DFT results

According to GGA-PBEsol, AgCuF6(11-20) (No. 148) (7.9-Å-thick slab) has a magnetic moment of 0.00 μB/atom.